Computed values

[r2SCAN meta-GGA] NbVMnSe4 (#1) (remark: doubtful: the cells may differ in a second way, such as a distortion that only some of them made, so their differences needn't come from the stated change): mean density of states in a window of roughly ±0.4 eV centred on EF = 0.352 states/eV per atom
[rev-vdW-DF2] anti-CdI2-type Ti2O (#164): mean density of states in a window of roughly ±0.4 eV centred on EF = 0.421 states/eV per atom
[SG4] Hf2AgCu (#99): mean density of states in a window of roughly ±0.4 eV centred on EF = 0.522 states/eV per atom
[v2-sregTM] Cu3Sn (#194): mean density of states in a window of roughly ±0.4 eV centred on EF = 0.261 states/eV per atom
[r2SCAN meta-GGA] Hf3C2Si (#194), substitutional Ge impurity at the Si site, 25% Ge: mean density of states in a window of roughly ±0.4 eV centred on EF = 0.251 states/eV per atom
[mBEEF] Hf2C (#164): mean density of states in a window of roughly ±0.4 eV centred on EF = 0.653 states/eV per atom
[DFT-LDA] Ta5VSn2 (#115): mean density of states in a window of roughly ±0.4 eV centred on EF = 1.107 states/eV per atom
[vdW-DF3-opt1] VB3 (#12): mean density of states in a window of roughly ±0.4 eV centred on EF = 0.185 states/eV per atom